When Mg2PdH4 [C2/c] is calculated with r2SCAN meta-GGA, the mean net atomic charge of Mg from Bader analysis is 1.66 e, the mean net atomic charge of Pd from Bader analysis is -1.01 e and the mean net atomic charge of H from Bader analysis is -0.58 e.
We ran r2SCAN meta-GGA on orthorhombic ScNbPd₂Sn₂ [Pmn2₁] and found that its effective mass of electrons along the crystallographic c axis is 0.64 m_0, its effective mass of electrons along the crystallographic a axis is 0.91 m_0 and its me* along b is 1.5 m_0.